At the r2SCAN+rVV10 level, InGeSb (P6_3mc, no. 186) shows a formation energy of 0.1 eV/atom.
At the r2SCAN level, TiNbCrMnNi (P1, no. 1) shows a formation energy of -0.1 eV/atom.